Simulation summary

* TaNbV₂O₁₀ (Pm, No. 6): r2SCAN mean distance from Ta to its 5 nearest neighbours 1.935 Å, mean distance from V to its 5 nearest neighbours 1.809 Å